compound	symmetry	case	method	remark	ΔP_min, lowest principal value of the transition-state elastic dipole tensor less the orientational average of the ground-state one (P > 0 for expansion) [eV]	intermediate principal value of the saddle-point elastic dipole tensor relative to the orientation-averaged ground state (positive = expansive) [eV]	ΔP_max, largest principal elastic dipole of the transition state after subtracting the orientation-averaged ground-state dipole (positive for dilatation of the crystal) [eV]
theta-Al2O3	C2/m	nitrogen hopping between interstitial positions, path: the lowest for long-range travel along one line, charge -1	DFT-PBEsol	not checked against measurements	-6.2	-2.5	4.6